DFT results

When the CsHSe(010) surface (P21/m, #11) (film thickness 11.1 Å) is calculated with N12-SX, the theoretical minimum direct band gap is 3.565 eV.
When Rb2SrSnTe4 (I-42m) is calculated with HSE06, the theoretical minimum direct band gap is 2.017 eV.
When CsInBr3 (R-3, #148) is calculated with HSE06, the theoretical minimum direct band gap is 1.865 eV.
We ran HSE06 on a (111) slab of CeO2 (approx. thickness 9 Å, Se instead of the outermost O) and found that its theoretical minimum direct band gap is 1.411 eV.